Computed values

C₈H₂₀AuF₆N₄P in C2/m, No. 12 (under 1 GPa pressure) was studied in rev-vdW-DF2, where its calculated energy band gap equals 3.38 eV.
BiF₆NS₂ in Cmmm, No. 65 (+2.25% [100]/[010] shear strain) was studied in r2SCAN+D3(BJ) (remark: doubtful), where its hole effective mass m_h* harmonically averaged over directions equals 1.155 m₀.
KYHfTiO6 in F-43m was studied in MS1, where its average volume per atom equals 12.6 Å³/atom.
InLu₂Pt₂ in P4/mbm, No. 127 was studied in HSE06, where its average volume per atom equals 21.1 Å³/atom.
Within HSE06, N₁₂P₆SZn₄ in I4̄3m, No. 217 (-4.5% strain applied along the [111] axis) is found to have a calculated energy band gap of 5.83 eV.
Within r2SCAN+rVV10, HfMoSe₃Te in Pm, No. 6 is found to have an average volume per atom of 24.8 Å³/atom.
Within GFN1-xTB (tight binding), beta-silicon nitride (-0.8% strain applied along the [0001] axis) is found to have a hole effective mass m_h* harmonically averaged over directions of 1.715 m₀, a strain energy of 0.746 meV/atom and a uniaxial tensile stress (negative in compression) of -2.640 GPa.
AsCoSc₂ in Amm2, No. 38 (under biaxial strain of -1.2% in the (010) plane) was studied in WC, where its D(E) averaged from about 0.2 eV below to about 0.2 eV above E_F equals 0.782 states/eV per atom and its average Fermi velocity equals 2.164 10⁵ m/s.
Within SevenNet-0 (machine-learned potential), Ba2Cu2PBiO in Cm is found to have a frequency of the lowest Γ-point optical mode (negative values denote imaginary frequencies) of 45.45 cm^-1.
Within SG4, AgAlInLiS₄ in I4̄, No. 82 (+1.5% [001]/[100] shear strain) is found to have an average electron effective mass of 0.26 m₀.
MnNi7 in Fm-3m (at 8 GPa) was studied in HSE06, where its average volume per atom equals 10.8 Å³/atom.
Mg₂SnY₃ in P3̄m1, No. 164 was studied in MS2, where its D(E) averaged from about 0.2 eV below to about 0.2 eV above E_F equals 0.633 states/eV per atom.